DFT results

WC gives Cs3PSe2S (Cm, No. 8) (remark: doubtful: it includes the strain energy of another functional's geometry) a mixing enthalpy with respect to R3m Cs3PS3 and R3m Cs3PSe3 of 1.986 meV per atom.